DFT results

| formula | case | method | remark | ¹⁷O quadrupolar coupling constant C_Q [MHz] |
|---|---|---|---|---|
| amorphous InGaZnO4 of low density (5.53 g/cm³) | O atom (bonded to 3 In; to 4 In without the defect; 2.58 Å from the defect) at an O vacancy holding one H (charge -1; as H on metal; the missing O was bonded to 3 In and 1 Ga; nearest metals Zn at 1.4 Å, In at 1.8 Å, In at 2.3 Å, Ga at 3.0 Å and Ga at 3.5 Å) | HSE06 on r2SCAN geometries | such values missed their lab check; a learned potential made the glass; metals trap two of the electrons, and in HSE06 such forms are almost never as stable as charge +1; includes a lasting rearrangement of the glass | 5.35 |